Simulation summary

ordered PuSb0.25P0.75 (Pm-3m) | PET-OMat-S (machine-learned potential) | transverse acoustic velocity v_T in polycrystalline form: 2.091 km/s | Debye temperature derived from elastic moduli: 236.7 K
TiRuRhZn (P4mm), (110) surface, film thickness 8.6 Å | TM (remark: doubtful: it includes the strain energy of another functional's geometry) | surface energy: 2.6 J/m^2
Sr2P (R-3m), (11-20) surface, film thickness 8.8 Å | optB88-vdW | work function Φ: 2.6 eV
TiBi (P4/nmm), two-dimensional crystal, layer number N = 1 | PBEsol+DMFT | computed energy gap: 0.0 eV
WMo2Co2 (I4mm), (110) surface, film thickness 4.4 Å | mBEEF | total magnetic moment per atom: 0.3 μB/atom
BaMgAsH (P4/nmm), neutral vacancy on the H sublattice, 32-atom simulation cell | DFT-r2SCAN | average outward displacement of the defect's nearest neighbors: 0.036 Å | maximum displacement of a host atom from its unrelaxed position: 0.037 Å
HfZr4MoN6 (P3m1), W substituting for Zr (site 1 of 4), substitution level 1/16 | HISS | electronic density of states near the Fermi level (within about 0.4 eV): 0.205 states/eV per atom
Ba2AuCu3As4 (P-4m2), neutral vacancy on the As sublattice (site 2 of 3), 40-site supercell, all Δμ = 0 relative to the elemental phases | DFT-PBEsol | formation energy: 1.1 eV
AuAg5Zn6 (C2/m), (100) surface, film thickness 6.8 Å | DFT-HSE06 (remark: doubtful: it includes the strain energy of another functional's geometry) | surface energy: 0.8 J/m^2
BaCo2P2O8 (P-3), neutral vacancy on the P sublattice, 39-atom simulation cell | DD-RSH-CAM | computed largest gap near E_F: 4.473 eV | computed energy of the lowest unoccupied state relative to the highest occupied state: 4.473 eV | net spin magnetic moment per cell: 23 μ_B | largest local spin magnetic moment μ_spin: 3.152 μ_B
MgPt4Pd4 (I4/mmm), neutral vacancy on the Pt sublattice, 27-site supercell, all Δμ = 0 relative to the elemental phases | mBEEF (remark: doubtful: it includes the strain energy of another functional's geometry) | formation energy: 1.5 eV
BaTa4O6 (P4/mmm) | DFT-r2SCAN | unit cell dimension a: 4.183 Å | lattice constant c: 8.180 Å